Calculated properties

- Ti2Nb3Cu5 (P4/mmm, tetragonal): DFT-PBEsol B_0 164 GPa
- GaGeS3 (P-31m, trigonal): rev-vdW-DF2 B_0 37 GPa
- CaCuAuSn2 (P-1, triclinic): SevenNet-0 (machine-learned potential) B_0 56 GPa
- Pt3PdNi4 (Pmm2, orthorhombic): PET-OMat-S (machine-learned potential) B_0 206 GPa
- CsNa2VSe4 (I-42m, tetragonal): PET-OMat-S+D3(BJ) (machine-learned potential) B_0 22 GPa
- Ba2Pt2Pd2As3 (I-4m2, tetragonal): DFT-PBEsol B_0 100 GPa
- B3NP2 (P3m1): DFT-PBEsol B_0 198 GPa
- SrMg2Ag4 (I4/mmm, tetragonal): PET-OMat-S (machine-learned potential) B_0 53 GPa
- TlSbF6 (R-3): DFT (LDA) B_0 36 GPa
- SrCrSi4O10 (P4/ncc): DFT-r2SCAN B_0 99 GPa
- InGa2AlAs4 (I-4, tetragonal): MACE-MPA-0 (machine-learned potential) B_0 61 GPa
- Ti2CoMg (F-43m): PET-OMat-S (machine-learned potential) B_0 102 GPa
- In3PAsSb (P3m1, trigonal): DFT-PBEsol B_0 53 GPa
- MoPt3NiSi7 (Pmm2, orthorhombic): PET-OMat-S (machine-learned potential) B_0 152 GPa
- Hg2Mg2SeTe3 (P3m1, trigonal): PET-OMat-S (machine-learned potential) B_0 35 GPa
- TiMoCo10 (R-3): EAM (force field) B_0 160 GPa
- TiPdPb (F-43m): DFT-r2SCAN B_0 119 GPa
- K2Na2PoSe (P4/nmm, tetragonal): DFT (LDA) B_0 23 GPa
- W2P3 (C2/m, monoclinic): PET-OMat-S (machine-learned potential) B_0 127 GPa
- K5AgO2Te (P4/mmm): HISS B_0 25 GPa
- Ti5Se4 (I4/m, tetragonal): SevenNet-l3i5 (machine-learned potential) B_0 82 GPa
- Cd2ZnSb2 (P3m1, trigonal), at the lattice parameters of Mg2ZnSb2: PET-MAD-S 1.6 (machine-learned potential) B_0 60 GPa
- VMnFeGa (F-43m, cubic): DFT-PBEsol B_0 235 GPa
- Sc4SiTe3 (Pm-3m, cubic): DFT-PBEsol B_0 76 GPa
- CaAsO3 (R-3, rhombohedral): DFT-PBEsol B_0 155 GPa
- ZrAu4 (I4/m, tetragonal): PET-OMAD-S (machine-learned potential) B_0 152 GPa
- CsRbMgPb (Ama2, orthorhombic): PET-MAD-S 1.6 (machine-learned potential) B_0 9 GPa
- TiPdGe (P-6m2, hexagonal): DFT-r2SCAN B_0 161 GPa
- AgCu2PTe4 (I-42m, tetragonal): WC B_0 60 GPa
- BaSb4O6 (P4/mmm, tetragonal), at the lattice parameters of BaV4O6: DFT-PBEsol B_0 475 GPa
- BaAu2As2 (P21/m, monoclinic): PET-OMat-S (machine-learned potential) B_0 68 GPa
- ordered AlP0.75As0.25 (R3m, rhombohedral): DFT-PBEsol B_0 83 GPa